Simulation summary

free-standing (100) slab of polar orthorhombic (Pca21) Hf$_{0.5}$Zr$_{0.5}$O$_2$ with 6 cation layers, polar c axis, alternating Hf and Zr planes, under +1.5% biaxial strain, clean surfaces
functional: one-shot HSE06 on r²SCAN+rVV10 orbitals and geometries
remark: this method missed its lab check; it may have no barrier to the lower form; only metastable; the k-mesh can miss a band edge
ionisation energy I from bulk E$_v$ at the surface with positive bound charge: 8.45 eV
bulk-referenced IP on the negative side of the polarization: 8.62 eV

free-standing (111) slab of cubic (Fm-3m) ZrO$_2$ with 2 cation layers, uncovered surfaces, symmetry kept fixed
functional: r²SCAN+rVV10
remark: not checked against measurements; keeps its phase only while its symmetry is held; the k-mesh can miss a band edge
mean IE of the two faces: 7.25 eV
electron affinity χ (two-surface average): 2.78 eV
theoretical E$_{gap}$ (counting any surface states): 4.46 eV

isolated slab with 2 metal-atom layers built from bulk P21/c HfO$_2$ in the (100) orientation, without adsorbed species
functional: HSE06 on r²SCAN+rVV10 geometries
remark: not checked against measurements; the k-mesh can miss a band edge
mean IE of the two faces: 8.38 eV
electron affinity χ (two-surface average): 3.17 eV
theoretical E$_{gap}$ (counting any surface states): 5.21 eV